Computed values

Calculations on Hf(NH2)Cl2* → Hf(NH)Cl2* + H* on Hf/N-terminated HfN(100) with rev-vdW-DF2 (remark: this method puts whole depositions too far uphill) yield an energy change of the surface reaction, each species adsorbed on its own of -0.31 eV.
Calculations on the reaction Si-O + CH3OH → Si-OCH3 + H-O of one molecule with one Si-O bond in OH-containing amorphous SiO2 (OH/Si molar ratio 1/6, cell composition Si36O75H6) (mean over 3 typical bonds) with r2SCAN on r2SCAN+rVV10 geometries (remark: the same calculation in r2SCAN+rVV10 missed its lab check on reaction energies; the glass is a bond-switching model; at some sites it includes a lasting rearrangement of the glass) yield an energy of reaction from the separated gas molecule and glass, negative when energetically favored of 1.03 eV.
With HSE06-D3(BJ)//r2SCAN+rVV10, we obtain for the etch step (*Ge)(*GeH)GeI2 + HI(g) → (*Ge)GeI3 + *GeH2 (HI breaking the Ge-Ge chain bond; once the site has reacted with 1 HI) on H-terminated Ge(110) (one H per surface Ge atom) (1.36 nm² cell) (remark: not checked against measurements; other bonds change too) an energy change on forming the product from the separated reactants of -1.52 eV.
Calculations on the reaction SH* → S* + H* (decomposition of an adsorbed fragment; the group's H moves to a surface P atom that is three or more bonds from its site, and its S atom bonds to a surface In atom that is two bonds from its site) at two bonded surface atoms (In-SH and P-H) on otherwise clean InP(110) surface (1.47 nm² cell) with r2SCAN+rVV10 (remark: not checked against measurements) yield a reaction energy of 0.48 eV and an energy of reaction to the product, lowest-energy site found of 0.40 eV.
With rev-vdW-DF2//r2SCAN+rVV10, we obtain for the reaction SiH2(g) → SiH2* (addition to dangling bonds; the Si atom bridges the two sites) at the two atoms of one dimer (bare Si and bare Si) on 2×1-reconstructed 3C-SiC(001) surface, otherwise fully H-terminated (1.52 nm² cell) (remark: not checked against measurements; a structure isn't fully relaxed; other bonds change too; the product isn't quite the equation's) an E(product) − E(separated reactants) of -3.77 eV.
Calculations on Mo(CH3)F5* → MoF5* + CH3* on Mo(111) with r2SCAN+rVV10//rev-vdW-DF2 (remark: this method puts whole depositions too far uphill) yield an energy change of the surface reaction, each species adsorbed on its own of -1.02 eV.
With optB88-vdW//rev-vdW-DF2, we obtain for the reaction CH3CH2OH* → CH2CH2OH* + H* on Ir(111) precovered with 1.9 hfac per nm² (1.61 nm² cell, hfac: hexafluoroacetylacetonate) (remark: not checked against measurements) an energy change of the surface reaction, each species adsorbed on its own of 0.17 eV.
With optB88-vdW//rev-vdW-DF2, we obtain for MeCpH(ads) → MeCp(ads) + H(ads) on Rh(100) (MeCpH: 1-methylcyclopentadiene) (remark: not checked against measurements) an energy change of the surface reaction, each species adsorbed on its own of -0.70 eV.
With r2SCAN+rVV10, we obtain for the reaction Si2Cl6 → SiCl3* + SiCl3* (dissociative adsorption; SiCl3 = trichlorosilyl) on bare Si(100) surface, p(2×2) buckled-dimer reconstruction (1.18 nm² cell) (remark: not checked against measurements) an E(product) − E(separated reactants) of -2.91 eV and a reaction energy from infinitely separated reactants to the product, best site found of -2.98 eV.
With optB88-vdW//rev-vdW-DF2, we obtain for the reaction C2H4* → 2 CH2* on Al/Cu-terminated θ-CuAl2(101) (remark: not checked against measurements) an energy change of the surface reaction, each species adsorbed on its own of 0.36 eV.
Calculations on bond cleavage in adsorbed SiHI yielding SiI* + H* on the Mo/Si termination of tetragonal MoSi2(110) with optB88-vdW//rev-vdW-DF2 (remark: not checked against measurements) yield an energy change of the surface reaction, each species adsorbed on its own of -0.13 eV.
Calculations on H loss from SiH3N(CH3)2* to give SiH2N(CH3)2* and H* on the Si-terminated (111) facet of C54-type TiSi2 already carrying 8.8 Si adatoms per nm² (1.36 nm² cell) with r2SCAN+rVV10//rev-vdW-DF2 (remark: not checked against measurements) yield an energy change of the surface reaction, each species adsorbed on its own of -0.31 eV.